The etch step (*CH2)(*O)2SiF + CH3F(g) → (*CH2)(*O)SiF2 + *OCH3 (CH3F breaking the Si-O back bond; CH2 in place of one of the site's O neighbours) on α-cristobalite SiO2(101) with 4.9 single silanols per nm² (1.63 nm² cell) was studied in HSE06-D3(BJ)//r²SCAN+rVV10 (remark: not checked against measurements), where its adsorption energy E_ads before reaction (negative = exothermic) equals -0.40 eV, its E(product) − E(separated reactants) equals 0.95 eV and its reaction energy from separated reactants to product at the most favorable site found equals 0.40 eV.